Computed values

aqueous cleavage of the Si-O bond of SiF2-O in the ring SiF2O(SiH2O)2 (a cluster model of strained SiO2) by HF with H3O⁺, 3 additional explicit water molecules, 1 M preassociated etchant, associative pathway; r2SCAN-D4/SMD//B3LYP-D4 (remark: this method missed its lab check; in ωB97M-V/SMD it lies below a neighboring minimum, so is no barrier from that side); relative free energy of the second transition structure (H transfer) at 25 °C, with the sum of the isolated reactants set to zero: 33.1 kJ/mol; ΔG‡ for Si-O bond cleavage via TS3 measured from the separated reactants at 25 °C: 36.4 kJ/mol
the aqueous cleavage of the Si-C bond of Si(CH3)2(OH)-CH3 (a cluster model of a low-k organosilicate) by acid hydrolysis with H3O⁺, 3 further explicit waters, etchant at 1 mol/L, dissociative path; r2SCAN-D4/SMD//B3LYP-D4 (remark: this method missed its lab check; in ωB97M-V/SMD it lies below a neighboring minimum, so is no barrier from that side; probably too high, as the hydronium must stay beside the bond); relative free energy of the second transition structure (H transfer) at 25 °C, with the sum of the isolated reactants set to zero: 102.9 kJ/mol
aqueous cleavage of the Si-N bond of Si(NH2)3-NH2 (a cluster model of silicon nitride) by water (helped by acetic acid), with 3 extra explicit water molecules and 1 M etchant, via an associative route; ωB97M-V/C-PCM//B3LYP-D4 (remark: this method missed its lab check; in ωB97M-V/SMD it lies below a neighboring minimum, so is no barrier from that side); relative free energy of the second transition structure (H transfer) at 25 °C, with the sum of the isolated reactants set to zero: 3.7 kJ/mol
ethylenediamine-mediated hydrolysis of the Si–Ge linkage in the SiGe model compound Si(GeH<sub>3</sub>)(OH)<sub>2</sub>-GeH<sub>3</sub> under aqueous conditions, with 3 extra explicit water molecules and 1 M etchant, via an associative route; ωB97M-V/C-PCM//B3LYP-D4 (remark: this method missed its lab check; in ωB97M-V/SMD it lies below a neighboring minimum, so is no barrier from that side); G<sub>rel</sub> of transition state 2 (H transfer and Si–Ge bond rupture, 25 °C, zero at the isolated reactants): 15.9 kJ/mol
water-induced Ge–Ge bond scission in the GeH(GeH<sub>3</sub>)(OH)-GeH<sub>3</sub> cluster model of germanium in aqueous solution, pure water, 3 explicit water molecules added, direct reaction, no adduct formed; PBE0-D3(BJ)/SMD//B3LYP-D4 (remark: this method missed its lab check; in ωB97M-V/SMD it lies below a neighboring minimum, so is no barrier from that side); relative free energy of the second transition structure (H transfer) at 25 °C, with the sum of the isolated reactants set to zero: 120.9 kJ/mol
aqueous SiH(GeH<sub>3</sub>)(SiH<sub>3</sub>)-GeH<sub>3</sub> + F⁻ reaction (Si–Ge cleavage, SiGe cluster model), with 3 extra explicit water molecules and 1 M etchant, via an associative route; PBE0-D3(BJ)/SMD//B3LYP-D4 (remark: this method missed its lab check; no saddle was found, so a constrained structure stands in for it); G<sub>rel</sub>(TS2) at 25 °C (Si–Ge bond rupture, isolated reactants = 0): 90.8 kJ/mol
the aqueous cleavage of the Si-O bond of Si(OSiH3)(OH)2-OSiH3 (a cluster model of SiO2) by acetic acid, 3 further explicit waters, etchant at 1 mol/L, associative path; ωB97M-V/C-PCM//B3LYP-D4 (remark: this method missed its lab check; in ωB97M-V/SMD it lies below a neighboring minimum, so is no barrier from that side); relative free energy of the second transition structure (H transfer) at 25 °C, with the sum of the isolated reactants set to zero: 77.1 kJ/mol
aqueous cleavage of the Si-F bond of Si(OH)3-F by water (helped by F⁻), with 3 extra explicit water molecules and 1 M etchant, via an associative route; DLPNO-CCSD(T)/CBS//B3LYP-D4 plus ωB97M-V/SMD solvation (remark: this method missed its lab check; the vibrations don't confirm a saddle); relative free energy of the second transition structure (H transfer) at 25 °C, with the sum of the isolated reactants set to zero: 36.7 kJ/mol
aqueous cleavage of the Zn-O bond of Zn(OH)(H2O)2-OSn(OH)3 (a cluster model of an oxide of In, Ga, Zn or Sn, such as IGZO or ITO) by oxalic acid, 3 added explicit waters, c(etchant) = 1 mol/L, via initial addition of the new group to the metal; LC-ωPBE-D3(BJ)/SMD//B3LYP-D4 (remark: this method missed its lab check; the vibrations don't confirm a saddle; includes the metal's uptake of water; the metal may hold too few waters; forms with a further bridge, which can be much lower, were left out); Gibbs energy at 25 °C of the second transition state, where the zinc–oxygen bond forms, referenced to infinitely separated reactants: -98.1 kJ/mol
hydrolytic Si–O bond cleavage in the titanium silicate cluster Si(OH)<sub>3</sub>-OTi(OH)<sub>3</sub> with aqueous H<sub>3</sub>O⁺ as the acid, with 3 extra explicit water molecules and 1 M etchant, via an associative route; ωB97M-V/C-PCM//B3LYP-D4 (remark: this method missed its lab check; in ωB97M-V/SMD it lies below a neighboring minimum, so is no barrier from that side; includes the metal's uptake of water; the metal may hold too few waters; forms with a further bridge, which can be much lower, were left out); relative free energy of the second transition structure (H transfer) at 25 °C, with the sum of the isolated reactants set to zero: 54.2 kJ/mol
the aqueous cleavage of the Si-O bond of Si(OSiH3)3-OH (a cluster model of SiO2) by NH2OH (by its O), 3 further explicit waters, etchant at 1 mol/L, associative path; LC-ωPBE-D3(BJ)/SMD//B3LYP-D4 (remark: this method missed its lab check; in ωB97M-V/SMD it lies below a neighboring minimum, so is no barrier from that side); relative free energy of the second transition structure (H transfer) at 25 °C, with the sum of the isolated reactants set to zero: 67.2 kJ/mol
the aqueous cleavage of the Si-O bond of Si(CH3)2(OH)-OSiH3 (a cluster model of a low-k organosilicate) by HF, 3 further explicit waters, etchant at 1 mol/L, associative path; ωB97M-V/SMD//B3LYP-D4 (remark: this method missed its lab check; in ωB97M-V/SMD it lies below a neighboring minimum, so is no barrier from that side); relative free energy of the second transition structure (H transfer) at 25 °C, with the sum of the isolated reactants set to zero: 71.1 kJ/mol; Gibbs free energy of TS3 (Si-O bond cleavage and H transfer) relative to the separated reactants at 25 °C: 71.0 kJ/mol
B-O bond breaking by aqueous H<sub>3</sub>PO<sub>4</sub> etchant in a B(OH)<sub>2</sub>-OSi(OH)<sub>3</sub> cluster model of BSG (borosilicate glass), with 2 extra explicit water molecules and 1 M etchant, via an associative route; LC-ωPBE-D3(BJ)/SMD//B3LYP-D4 (remark: this method missed its lab check; in ωB97M-V/SMD it lies below a neighboring minimum, so is no barrier from that side); relative free energy of the second transition structure (H transfer) at 25 °C, with the sum of the isolated reactants set to zero: 39.1 kJ/mol
the aqueous cleavage of the Si-H bond of SiH(SiH3)2-H (a cluster model of silicon) by water (helped by HF), 3 further explicit waters, etchant at 1 mol/L, associative path; ωB97M-V/C-PCM//B3LYP-D4 (remark: this method missed its lab check; in ωB97M-V/SMD it lies below a neighboring minimum, so is no barrier from that side); G<sub>rel</sub> of the second TS (Si–H bond rupture with H transfer, 25 °C, zero at the isolated reactants): 131.9 kJ/mol
aqueous cleavage of the Si-N bond of Si(NH2)2F-NHSiH3 (a cluster model of silicon nitride) by water (helped by acetic acid), with 3 extra explicit water molecules and 1 M etchant, via an associative route; r2SCAN-D4/SMD//B3LYP-D4 (remark: this method missed its lab check; in ωB97M-V/SMD it lies below a neighboring minimum, so is no barrier from that side); relative free energy of the second transition structure (H transfer) at 25 °C, with the sum of the isolated reactants set to zero: -15.1 kJ/mol
breaking of the boron–oxygen bond of BF<sub>2</sub>–OSi(OH)<sub>3</sub>, a molecular model of borosilicate glass, by solvent water with the aid of H<sub>3</sub>PO<sub>4</sub>, with 3 extra explicit water molecules and 1 M etchant, via an associative route; r2SCAN-D4/SMD//B3LYP-D4 (remark: this method missed its lab check; in ωB97M-V/SMD it lies below a neighboring minimum, so is no barrier from that side); TS2 free energy vs. free reactants (2 H transfers, 25 °C): -30.0 kJ/mol
SiO<sub>2</sub> etching by aqueous HF<sub>2</sub>⁻ plus NH<sub>4</sub>⁺ (cluster Si(OH)<sub>2</sub>F-OSi(OH)<sub>3</sub>, Si-O bond broken), 3 additional explicit water molecules, 1 M preassociated etchant, associative pathway; r2SCAN-D4/SMD//B3LYP-D4 (remark: this method missed its lab check; in ωB97M-V/SMD it lies below a neighboring minimum, so is no barrier from that side); TS2 free energy vs. free reactants (2 H transfers, 25 °C): 25.5 kJ/mol
the aqueous cleavage of the Si-H bond of Si(GeH3)(SiH3)(OH)-H (a cluster model of SiGe) by F⁻, 3 further explicit waters, etchant at 1 mol/L, associative path; r2SCAN-D4/SMD//B3LYP-D4 (remark: this method missed its lab check; no saddle was found, so a constrained structure stands in for it); G<sub>rel</sub>(TS2) at 25 °C (Si–H bond rupture, isolated reactants = 0): 72.3 kJ/mol
breaking of the Si-N bond in a cluster model of SiCN, Si(NH<sub>2</sub>)<sub>3</sub>-N(CH<sub>3</sub>)SiH<sub>3</sub>, on reaction with HF<sub>2</sub>⁻ in the aqueous phase, with 3 extra explicit water molecules and 1 M etchant, via an associative route; ωB97M-V/C-PCM//B3LYP-D4 (remark: this method missed its lab check; in ωB97M-V/SMD it lies below a neighboring minimum, so is no barrier from that side); relative free energy of the second transition structure (H transfer) at 25 °C, with the sum of the isolated reactants set to zero: 58.2 kJ/mol; relative Gibbs energy of the third transition state (hydrogen transfer, 25 °C, separated reactants = 0): 58.9 kJ/mol
NH<sub>3</sub>-assisted water attack on Si(SiH<sub>3</sub>)<sub>3</sub>–Cl (molecular model of halogen-etched silicon) with Si–Cl bond rupture in aqueous solution, with 3 extra explicit water molecules and 1 M etchant, via an associative route; LC-ωPBE-D3(BJ)/SMD//B3LYP-D4 (remark: this method missed its lab check; in ωB97M-V/SMD it lies below a neighboring minimum, so is no barrier from that side); G<sub>rel</sub> of the second TS (Si–Cl bond rupture with 2 H transfers, 25 °C, isolated reactants = 0): 15.6 kJ/mol
Si-O bond breaking by HF(aq) in a cluster model of HSQ (SiH(OH)<sub>2</sub>-OSiH<sub>3</sub>), with 3 extra explicit water molecules and 1 M etchant, via an associative route; LC-ωPBE-D3(BJ)/SMD//B3LYP-D4 (remark: this method missed its lab check; in ωB97M-V/SMD it lies below a neighboring minimum, so is no barrier from that side); relative free energy of the second transition structure (H transfer) at 25 °C, with the sum of the isolated reactants set to zero: 38.2 kJ/mol; ΔG‡ for Si-O bond cleavage via TS3 measured from the separated reactants at 25 °C: 37.8 kJ/mol
cleavage of the Si-N bond in Si(NHSiH<sub>3</sub>)<sub>2</sub>(OH)-NHSiH<sub>3</sub> (Si3N4 cluster model) by aqueous HF in the presence of HCl, 3 additional explicit water molecules, 1 M preassociated etchant, associative pathway; ωB97M-V/SMD//B3LYP-D4 (remark: this method missed its lab check; in ωB97M-V/SMD it lies below a neighboring minimum, so is no barrier from that side); relative free energy of the second transition structure (H transfer) at 25 °C, with the sum of the isolated reactants set to zero: -17.5 kJ/mol
breaking of the Ga-As bond in a cluster model of GaAs, Ga(OH)<sub>2</sub>(H<sub>2</sub>O)-AsH<sub>2</sub>, on reaction with OH⁻ in the aqueous phase, 1 further explicit water, etchant at 1 mol/L, hydrolysis; ωB97M-V/C-PCM//B3LYP-D4 (remark: this method missed its lab check; in ωB97M-V/SMD it lies below a neighboring minimum, so is no barrier from that side; includes the metal's uptake of water; the metal may hold too few waters; with so few waters the separated reactants lie too high, so the etchant seems too reactive); relative free energy of the second transition structure (H transfer) at 25 °C, with the sum of the isolated reactants set to zero: -29.8 kJ/mol
the aqueous cleavage of the Ge-Si bond of Ge(OSiH3)2(SiH3)-SiH3 (a cluster model of SiGe under its native oxide) by OH⁻, 3 further explicit waters, etchant at 1 mol/L, associative path; r2SCAN-D4/SMD//B3LYP-D4 (remark: this method missed its lab check; no saddle was found, so a constrained structure stands in for it); G<sub>rel</sub>(TS2) at 25 °C (Ge–Si bond rupture, isolated reactants = 0): 72.0 kJ/mol